Computed values

With DFT-PBEsol, we obtain for I3PZn3 (space group Pm) (-1.2% uniaxial strain along [100]) an elastic strain energy of 0.802 meV atom⁻¹ and an applied uniaxial stress (σ > 0 for tension) of -0.746 GPa. Calculations on O6PdPt2Sr (space group Cmmm) with hybrid DFT (HSE06) yield a lowest ω_opt(Γ) (< 0 if imaginary) of 115.2 cm-1.